First-principles data

[r²SCAN+rVV10] Cr(110)/YAlO3(001): spacing = 1.63 Å
[r²SCAN+rVV10] Rh(001) on LiF(110) (rock salt structure): spacing = 2.36 Å
[r²SCAN+rVV10] Ir(001) on Al2O3(100) (β-gallia structure): spacing = 2.37 Å
[r²SCAN+rVV10] Pb(111) on MgF2(110) (rutile structure): spacing = 2.60 Å
[r²SCAN+rVV10] Nb(110) on MgF2(101) (rutile structure): spacing = 1.96 Å
[r²SCAN+rVV10] Ta(110)/BaO-terminated BaZrO3(001): spacing = 2.44 Å
[r²SCAN+rVV10] Ni(001)/ZnO(10−10): spacing = 1.85 Å
[r²SCAN+rVV10] Ir(001) on Ta2O5(100) (B-type pentoxide structure): spacing = 1.66 Å